PBE predicts that MgZn5O6 (R3, no. 146) (pressure: 6 GPa) has a volumetric change of -4.073 %. PBE+D3(BJ) predicts that Cu2SbBr (P3m1) (at 0.5 GPa) has a volumetric change of -1.438 %. PBEsol predicts that Hf2TiO6 (P-3m1, no. 164) (pressure: 5 GPa) has a volumetric change of -1.819 %. PBE+D3(BJ) predicts that ScAuH2F2 (R3m, no. 160) (pressure: 3 GPa) has a volumetric change of -7.361 %.